## CsMo3Cl7 (P-31c)
r2SCAN+rVV10 results
computed electronic band gap: 3.01 eV

## HfZnAl (Imma), (121) surface
GGA-PBEsol results
E_surf: 1.92 J/m^2

## Ag2GeSe2S (Cmc21)
r²SCAN results
atomic volume: 24.4 Å³ per atom

## KCdZn₂(BO₃)₂F (P3̄1c)
HSE06 results
computed smallest direct band-gap energy Eg,dir: 5.02 eV

## Ti₃SnO₇ (P2₁/m)
derived from HSE06, and from the study of self-trapping (r2SCAN, with the carrier's self-interaction removed), with any spin-orbit correction results
computed bandgap with any SOC correction, minus the depth of the hole polaron level: 0.97 eV

## MgScAlO₄ (R3m), neutral O monovacancy (V_O)
HSE06 results
vacancy-induced change in total magnetic moment: 0.00 Bohr magnetons

## Sc2ZnN (Cmcm), interstitial O
r²SCAN results
Eb of one added O atom: 5.38 eV
volume change on inserting one O atom: 2.7 Å^3
net cell magnetic moment change ΔM for one added O atom: 0.00 Bohr magnetons

## CsThSe₂(0001) surface (P6₃/mmc)
r2SCAN+rVV10 results
workfunction: 1.91 eV

## Ti6In2O (C2/m), (001) surface
r²SCAN results
workfunction: 4.36 eV

## Au₂Ga (Cmc2₁)
r²SCAN results
modulus of elasticity in shear: 27 GPa
elastic modulus (E): 75 GPa

## La₄Ir (I4₁/amd)
r²SCAN results
mean energy for a set of vacant lattice sites: 1.67 eV

## PbGeS₂ (Pmc2₁)
optB86b-vdW results
atomic volume: 23.2 Å³ per atom

## Y₂CuO₄(111) surface (Cmce)
r²SCAN results
E_surf: 1.28 J/m^2

## Sr₂B₂O₅ (P2₁/c)
r²SCAN results
crystal density: 3.74 g/cm3
formation energy with respect to competing phases: 3 meV per atom
cohesion energy: 6.38 eV per atom

## Mg2Sn2AsP3 (C2)
DD-RSH-CAM with spin-orbit coupling results
computed DD-RSH-CAM Eg(min. direct) − Eg(fundamental): 0.00 eV

## Sr5Ti2N6 (P-1)
HSE06 results
computed electronic band gap: 2.41 eV

## K₂Sb₄S₇ (C2/c)
r²SCAN results
compression modulus: 19 GPa

## dolomite CaMg(CO3)2 (R-3)
r2SCAN+rVV10 results
crystal density: 2.91 g/cm3
formation energy with respect to competing phases: -2 meV per atom
cohesion energy: 6.03 eV per atom
experimental value: density 2.9 g/cm³ (dolomite)

## Ag₂₄CrSb₇O₃₂ (P1)
r²SCAN results
remark: the magnetic order is undecided
net magnetic moment μ: 0.02 μ_B/atom

## LiAgGa2S4 (I-4), neutral Ag vacancy
r2SCAN+rVV10 results
vacancy-induced change in total magnetic moment: 0.00 Bohr magnetons

## Al₂Si₂O₅(OH)₄ (Cc)
r2SCAN+D4 results
net magnetic moment μ: 0.00 μ_B/atom

## Mg4Mo3O12 (Pnma)
r2SCAN+U results
max. atomic moment: 0.46 Bohr magnetons
saturation magnetic polarisation Js: 0.00 T
magnetic energy difference ΔE = E_other − EFM (lowest-energy other order): -2 meV per magnetic atom

## Cu₂GaS₃(331̄) surface (Cc)
r²SCAN results
E_surf: 0.59 J/m^2

## LuBi₁₂Sc₁₁O₄₈ (C2)
r2SCANh results
computed electronic band gap: 2.49 eV